Computed values

formula  space group  system  functional  volume [Å³/atom]
rhombohedral Mo2Si5C7  R3m  -  PET-OMAD-S (machine-learned potential)  11
RhCo  P-6m2  -  DFT-PBE  13
rhombohedral MgGePBi  R3m  at p = 8 GPa  revPBE  24
orthorhombic Ti3VSi2Ge2  Pmmm  (001)-plane biaxial strain: +0.8%  PET-MAD-S 1.6 (machine-learned potential)  15